Computed values

Crystal & Space group & System & Functional & Remark & lg D of the migrating defect in the [001] direction (c axis), D in cm² s⁻¹, 300 °C \\
\hline
tungsten silicide (WSi2) & I4/mmm & V_{Si} defect & RPBE + transition-state theory with r2SCAN vibrations & the same calculation in r2SCAN missed its lab check on diffusion in compounds & -11.4 \\